formula & space group & system & functional & remark & result \\
\hline
Re at an Ir site in a-Ir$_{45}$Ta$_{55}$ & - & averaged over sites & RPBE on r2SCAN geometries & not checked against measurements; a learned potential made the glass; only 2 sites gave a value & substitution energy (against bulk Re and bulk Ir) 0.94 eV \\
diamond cubic Si & Fd$\bar{3}$m & $\mathrm{Na_{i}}$-$\mathrm{Au_{Si}}$ complex, net spin moment: 0 μB for charge 0, 1 μB for charge -1, metastable defect configuration for charge 0 & HISS & the spin is unsure; a lower electronic state was found; such values missed their lab check & vertical emission energy if radiative (electron capture at charge 0) 0.43 eV; vertical photoionization energy (electron release from charge -1) 0.79 eV; vertical emission energy if radiative (hole capture at charge -1) 0.63 eV; vertical photoionization energy (hole release from charge 0) 0.99 eV \\
Ti(OiPr)4 adsorbed on bare Pt(111) & - & not dissociated, surface concentration 0.60E14 cm-2 & vdW-DF2 & the same calculation in r2SCAN+rVV10 missed its lab check & adsorption energy (negative if bound) -1.12 eV \\
amorphous gallium-zinc oxide (5:1 Ga:Zn) & - & Ga atom (bonded to 4 O; 3.37 Å from the defect) at interstitial H (charge -1; as H on metal; nearest metals Ga at 1.5 Å, Ga at 2.5 Å, Ga at 2.8 Å, Ga at 2.9 Å and Ga at 2.9 Å) & HSE06 on r2SCAN geometries & such values missed their lab check; a learned potential made the glass; usually not the lowest form at this charge; includes a lasting rearrangement of the glass & quadrupole coupling C_Q of ⁷¹Ga 20.4 MHz \\
gaseous WO2(OMe) & - & name: methoxodioxotungsten & binary-encounter-Bethe (BEB) theory on G0W0 levels//ωB97X-D3(BJ) & not checked against measurements & total electron-impact ionization cross section at 10 eV 0.0476 Å²; total electron-impact ionization cross section at 12 eV 0.269 Å²; total electron-impact ionization cross section at 15 eV 1.45 Å²; total electron-impact ionization cross section at 20 eV 3.99 Å²; total electron-impact ionization cross section at 30 eV 7.75 Å²; total electron-impact ionization cross section at 50 eV 11.2 Å² \\
GeSe$_{2}$ glass & - & reaction Ge-Se + HF → Ge-F + H-Se of one molecule with one Ge-Se bond, one bond chosen for product stability, 2.4 Å long, coordination 4 Se at the attacked Ge and 2 Ge at the leaving Se, angle at that Se 79° & rev-vdW-DF2 on r2SCAN+rVV10 geometries & the same calculation in r2SCAN+rVV10 missed its lab check on reaction energies; a learned potential made the glass & reaction energy (from the free gas and the empty glass, negative if favourable) -0.22 eV \\
reaction SiH$_{3}$CH$_{3}$* → CH$_{3}$* + SiH$_{3}$* on Si-terminated Mo$_{3}$Si(110) precovered with 3.7 N(CH$_{3}$)$_{2}$ per nm² & - & surface cell area 1.35 nm² & RPBE//rev-vdW-DF2 & not checked against measurements; the layer rearranges into a higher form than its reference, and a lower one may exist; the search may have missed a lower arrangement of the layer & reaction energy (each species adsorbed separately) 1.42 eV \\
hexagonal GaN & P6$_{3}$mc & Ga recoil, B4 (wurtzite) structure, knock-on atom with 4 bonds to N, 192-atom box at 0 K, knock-on direction [0.91 -0.22 -0.69 -1], 48° from aiming at a first neighbour, N atom at forward distance 4.5 Å and lateral offset 0.9 Å & r2SCAN molecular dynamics & - & farthest excursion of the struck atom (after a recoil of 29.7 eV) 4.59 Å \\
amorphous multicomponent oxide with In, Ga and Zn cations in a mole ratio of 1:2:1 & - & O atom (neighbours Ga at 1.80 Å (which has 4 O), Ga at 1.89 Å (5 O), Ga at 1.97 Å (5 O)), pristine structure from quench run 8 & LAK ΔSCF on r2SCAN geometries & not checked against measurements; a learned potential made the glass & core-level O 1s binding-energy shift (relative to its element's mean in the defect-free film) 0.22 eV \\
tetragonal NbAs & I4$_{1}$md & freestanding 0.68-nm-thick (112)-oriented thin film, 6 atomic layers thick, inequivalent surfaces, Nb-terminated top covered by an ordered oxygen overlayer at 3.2 atoms nm⁻² & PBEsol on rescaled r2SCAN geometries & not checked against measurements & adsorption energy per O atom (against ½ O2, negative if bound, without zero-point energy) -4.41 eV \\
the reaction Hhfac* → hfac* + H* on Rh(100) & - & Hhfac: hexafluoroacetylacetone (enol), hfac: hexafluoroacetylacetonate & rev-vdW-DF2 & not checked against measurements & reaction energy (each species adsorbed separately) 0.01 eV \\
cubic GaP & F$\bar{4}$3m & Si substituting for P at the Ga core of a 30° Shockley partial, Burgers vector 1/6⟨112⟩, line along ⟨110⟩, glide plane (111), core structure: glide set, with its core atoms paired along the line, one defect per 15.4 Å of line & r²SCAN & this method missed its lab check in Si; includes the potential of a charged line, which depends on the cell & binding energy to the dislocation (positive if they attract, Fermi level 0.42 eV above the valence band) 0.74 eV; binding energy to the dislocation (positive if they attract, Fermi level 1.47 eV above the valence band) 0.14 eV \\